First-principles data

orthorhombic HfCa2O4 [Pbca] by G0W0 from r2SCAN (with r2SCAN's spin-orbit coupling added) => calculated least direct gap by G0W0 with spin-orbit coupling 6.98 eV, calculated excess of the least direct gap over the band gap by G0W0 with spin-orbit coupling 0.08 eV
monoclinic PbNb2O6 (lead niobate) [C2/m] by the study of doping limits (r2SCAN, against HSE06's band edges) => p-type doping limit above the valence-band top 0.98 eV, n-type doping limit below the conduction-band bottom 0.46 eV
Hf2ZrC3 [P-3m1], (10-12) surface by r²SCAN => surface energy 1.8 J/m²
trigonal AlCo3Mn2 [P-3m1], (10-13) face by r²SCAN => surface energy 2.5 J/m²
Mo3Si4 [I4/mmm], dilute Sb solute by r²SCAN => heat of solution of Sb 1.42 eV, heat of solution of Sb at saturation 1.42 eV, change of volume by one atom of Sb 9.1 Å³
TbInGe2O7 [C2/c] by HSE (remark: 4f levels left out) => calculated band gap 4.7 eV
tetragonal ordered CdSe0.5S0.5 [P-4m2], (110) face by r²SCAN => surface energy 0.5 J/m²
monoclinic In3PtNa3O8 [C2/m] by G0W0 from r2SCAN (with r2SCAN's spin-orbit coupling added) => calculated least direct gap by G0W0 with spin-orbit coupling 3.70 eV, calculated excess of the least direct gap over the band gap by G0W0 with spin-orbit coupling 0.03 eV
Ba4GeSiS8 [Pmc21], K on Ba's site by r2SCAN+rVV10 => room-temperature width of the acceptor's emission band 0.479 eV
monoclinic Nb7Li5S14 [C2/c] by r²SCAN => volume 17 Å³ per atom
monoclinic Ba2LuB2O6Cl [P21/m] by r2SCAN+rVV10 => net magnetic moment 0.0 μB per atom
K2Zn4Mn2Si4O15 [Imm2] by HSE => calculated band gap 3.1 eV
Ag2HgSiTeS3 [Cm] by HSE => calculated least direct gap 1.33 eV
inverse spinel magnesium thioindate [Imma], (211) face by LDA => surface energy 0.7 J/m²
tetragonal Ir4Rh [I4/m] by r²SCAN => formation energy 0.0 eV per atom
Al16Ti7TaO40 [Fmm2] by r²SCAN (remark: the magnetic order is undecided) => largest atomic moment 0.24 μB, magnetisation 0.02 T, size of the spin polarisation at Fermi level 98 %, lead of parallel spins over the best other order 1 meV per magnetic atom